Q: What does r²SCAN give for Cd4TlAs3 (R-3m, no. 166)?
A: The heat of formation is -0.16 eV/atom.

Task: estimate the r2SCAN+rVV10 result for CrIr2O6 (Pnnm, no. 58).
Answer: heat of formation -1.42 eV/atom

Q: What does r2SCAN+U+rVV10 give for CuCr2O6 (P42/mnm, no. 136)?
A: The heat of formation is -1.48 eV/atom.

Task: estimate the r²SCAN result for Ca2MnAlSi2 (P-3m1, no. 164).
Answer: heat of formation -0.36 eV/atom

Q: What does r²SCAN give for PaFe4Ni8 (I4/mmm, no. 139)?
A: The heat of formation is -0.18 eV/atom.

Q: What does r²SCAN give for SrCoSc2S6 (Cm, no. 8)?
A: The heat of formation is -1.68 eV/atom.

Q: What does r2SCAN+U+rVV10 give for SnVO2 (P1, no. 1)?
A: The heat of formation is -1.90 eV/atom.

Task: estimate the r²SCAN result for SrHf2CoP4 (C2/m, no. 12).
Answer: heat of formation -1.05 eV/atom

Q: What does r2SCAN+U give for NiFe3O5F (P2)?
A: The heat of formation is -1.72 eV/atom.

Task: estimate the r²SCAN result for NiPd3Te (I4/mmm, no. 139).
Answer: heat of formation -0.15 eV/atom

Q: What does r2SCAN+U give for TiGeO2 (Pmma, no. 51)?
A: The heat of formation is -2.29 eV/atom.

Q: What does r²SCAN give for TiMo3Sn2 (P4/mmm, no. 123)?
A: The heat of formation is 0.12 eV/atom.